Simulation summary

According to HSE06-D3(BJ)//r2SCAN+rVV10, the reaction MoCl5 → MoCl4* + Cl* at a full inhibitor layer of aniline (bound by aniline + OH* → C6H6N* + H2O; 4.6 per nm²) on surface-hydroxylated (-111)-oriented monoclinic HfO2 carrying 2.3 terminally bound and 2.3 bridged OH per nm² (1.31 nm² cell) (remark: not checked against measurements; from a constrained structure, not a true saddle) has a transition-state energy referenced to the reactants at infinite separation of 4.99 eV, a reaction barrier from the adsorbed state of 5.65 eV and an inhibitor-induced shift in transition-state energy (inhibited minus uninhibited surface, each at its best site) of 8.32 eV.

At the optB88-vdW//r2SCAN+rVV10 level, the reaction [C6H12BO2]* + Hf(NMe2)4 → NMe2* + [C6H12BO2]Hf(NMe2)3* (Hf(NMe2)4 = tetrakis(dimethylamido)hafnium) at a full inhibitor layer of pinacolborane (bound by HBpin → BC6H12O2* + ½ H2; 2.7 per nm²) on clean (110) surface of tungsten (1.48 nm² cell) (remark: not checked against measurements; from a constrained structure, not a true saddle) shows a transition-state energy referenced to the reactants at infinite separation of 4.01 eV and a reaction barrier from the adsorbed state of 4.99 eV.

According to optB88-vdW//r2SCAN+rVV10, the reaction [CH3O3S]* + Ru(EtCp)2 → EtCp* + [CH3O3S]Ru(EtCp)* (Ru(EtCp)2 = bis(ethylcyclopentadienyl)ruthenium) at a full inhibitor layer of methanesulfonic acid (bound by MeSO3H → CH3SO3* + ½ H2; 5.6 per nm²), less one molecule per cell, on bare TiN(100) surface (1.78 nm² cell) (remark: not checked against measurements; a lower path may exist; from a constrained structure, not a true saddle) has a transition-state energy referenced to the reactants at infinite separation of 6.31 eV and a reaction barrier from the adsorbed state of 7.37 eV.

At the r2SCAN+rVV10 level, the reaction SiH3(NSi2H6) → SiH3* + NSi2H6* at a full inhibitor layer of butanethiol (bound by BuSH → C4H9S* + ½ H2; 6.1 per nm²), less one molecule per cell, on clean (111) surface of copper (1.48 nm² cell) (remark: not checked against measurements; from a constrained structure, not a true saddle; the inhibitors move aside, over an unknown barrier) shows a transition-state energy referenced to the reactants at infinite separation of 1.52 eV, a reaction barrier from the adsorbed state of 1.99 eV and an inhibitor-induced shift in transition-state energy (inhibited minus uninhibited surface, each at its best site) of 2.02 eV.

According to rev-vdW-DF2//r2SCAN+rVV10, the reaction [C4H9S]* + CCTBA → [C4H9S]Co2(CO)5(C6H10)* + CO (CCTBA = dicobalt hexacarbonyl tert-butylacetylene) at a full inhibitor layer of butanethiol (bound by BuSH → C4H9S* + ½ H2; 5.7 per nm²) on clean (0001) surface of ruthenium (1.57 nm² cell) (remark: not checked against measurements; from a constrained structure, not a true saddle) has a transition-state energy referenced to the reactants at infinite separation of 7.13 eV and a reaction barrier from the adsorbed state of 7.74 eV.

At the rev-vdW-DF2//r2SCAN+rVV10 level, the reaction O-H* + Si(OH)(OtBu)3 → O-Si(OH)(OtBu)2* + tBuOH (Si(OH)(OtBu)3 = tris(tert-butoxy)(hydroxy)silane) at a full inhibitor layer of (dimethylamino)trimethylsilane (bound by SiMe3(NMe2) + H* → SiC3H9* + C2H7N; 0.7 per nm²) on methyl-functionalized amorphous SiO2 (model of SiOCH) with 2.8 Si-CH3/nm² and 1.4 OH/nm² (1.45 nm² cell) (remark: not checked against measurements; one patch of a glass that a learned potential made; the slab may have a lower form) shows a transition-state energy referenced to the reactants at infinite separation of 1.16 eV, a reaction barrier from the adsorbed state of 2.04 eV, an inhibitor-induced shift in transition-state energy (inhibited minus uninhibited surface, each at its best site) of 1.00 eV, a reaction energy to the adsorbed products, relative to the separated reactants of -0.15 eV and a reaction energy from the separated reactants to the separated products of 0.07 eV.